DFT results

Q: What does r2SCAN give for an O atom (bonded to 2 Ga and 1 Zn at 1.83 to 1.98 Å) in amorphous oxide of Ga and Zn in the atomic ratio 2:1 (no defects, quench #3) (remark: such values missed their lab check; a learned potential made the glass)?
A: The ¹⁷O NMR quadrupolar coupling parameter C_Q is 5.86 MHz and the electric field gradient asymmetry parameter is 0.35.

Q: What does r2SCAN give for an O atom (bonded to 1 Ga and 3 Zn at 1.89 to 2.33 Å) in amorphous In-Ga-Zn oxide (In:Ga:Zn = 1:3:6) (defect-free, quenched sample 7) (remark: such values missed their lab check; a learned potential made the glass)?
A: The ¹⁷O NMR quadrupolar coupling parameter C_Q is 2.45 MHz and the electric field gradient asymmetry parameter is 0.40.